Computed values

| crystal | symmetry | case | method | remark | result |
|---|---|---|---|---|---|
| SrSnO2 | P21/m | (010) surface, 4.4 Å film | HSE06@PBE | - | calculated smallest direct gap 3.048 eV |
| Ag6ZnSn | Pmm2 | neutral Sn-on-Zn antisite, 32-atom cell, from the pure elements | SCAN | doubtful: it includes the strain energy of another functional's geometry | formation energy 0.00 eV |
| Cd₃MgO₄(010) surface | Amm2 | 12.9 Å film | DFT (r2SCAN) | - | electron affinity 4.78 eV |
| Pb₅S₃Te₂(11-20) surface | R-3m | 4.3 Å film | DFT (LDA) | - | ionization energy 5.04 eV |